| formula | symmetry | functional | remark | net moment [μB per atom] |
|---|---|---|---|---|
| enargite-type Cu3PS4 | - | HSE06 | - | 0.00 |
| Zr5Pb3Si | P63/mcm | r2SCAN | - | 0.00 |
| AgReF6 | P4_2/mcm, no. 132 | r2SCAN | the magnetic order is undecided | 0.00 |
| Li2WO4 | Fd-3m, no. 227 | r2SCAN+U | - | 0.00 |
| Bi16Te3 | R-3m, no. 166 | r2SCAN+rVV10 | - | 0.00 |
| MnScGaS4 | Pnma, no. 62 | r2SCAN | - | 0.00 |
| NaHgBr3 | Pnma, no. 62 | r2SCAN+rVV10 | - | 0.00 |
| SmBi3S6 | P2_1/m, no. 11 | r2SCAN+rVV10 | 4f moments left out | 0.00 |
| O3-NaScO2 | - | r2SCAN | - | 0.00 |
| Li7V5O12 | C2/m | r2SCAN+U | - | 0.00 |
| delafossite AgInO2 | R-3m, no. 166 | r2SCAN+rVV10 | - | 0.00 |
| half-Heusler TaCoSn | - | r2SCAN | - | 0.00 |